formula  symmetry  system  method  remark  result
Al2SbAs  P-4m2  Sn on As's site, an ordered alloy  r2SCAN+rVV10  this charge state isn't settled  Bader charge of the Sn atom (defect charge +1) -1.39 e
ferroelectric SrBi2Ta2O9  -  substitutional tin impurity at the tantalum site (Sn_Ta)  DFT (r2SCAN)  -  Bader charge of the Sn atom (defect charge +1) 2.62 e; Bader charge of the Sn atom (defect charge -1) 2.62 e